Simulation summary

We ran r²SCAN ΔSCF on r²SCAN+rVV10 geometries on a surface W atom (bonded to 10 W, and to 2 C of the adsorbate; 0.1 Å above the adsorbate-free surface's top heavy atom) beside intact adsorbed C2H4 on bare W(110) surface (adsorbed at an areal density of 0.88/nm²) (remark: its lab check passed, but had no case like this) and found that its core-level W 4f7/2 binding energy (from the Fermi level, calibrated to one measured line) is 31.31 eV, its core-level W 4f7/2 binding-energy shift (relative to the substrate's own line) is -0.08 eV, its initial-state part of the W 4f7/2 shift (relative to the substrate's own line) is 0.03 eV and its final-state (screening) part of the W 4f7/2 shift (relative to the substrate's own line) is -0.11 eV.